We ran r2SCAN+rVV10 on hexanethiol adsorbed on bare Ru(0001) (1.01 nm² cell) and found that its nearest-neighbour distance from the molecule's S to surface Ru is 2.30 angstrom and its net Bader charge of the adsorbed molecule is -0.03 e.